* amorphous-phase InGaZnO₄, O atom (bonded to 2 In, 1 Ga and 1 Zn; to 1 In, 1 Ga and 2 Zn without the defect; 2.81 Å from the defect) at interstitial H (charge -1; as H on metal; nearest metals In at 1.9 Å, In at 1.9 Å, Ga at 2.8 Å, Ga at 2.8 Å and Zn at 3.2 Å): r2SCAN (remark: not checked against measurements; a learned potential made the glass; usually not the lowest form at this charge; includes a lasting rearrangement of the glass; without the cell's charged background, about 0.2 eV higher per unit of positive charge; with the core hole its sign may differ) initial-state O 1s core-level shift (CLS) from the mean O binding energy in the defect-free film -0.20 eV, O 1s binding energy shift in the initial-state approximation, relative to the same atom without the defect 0.06 eV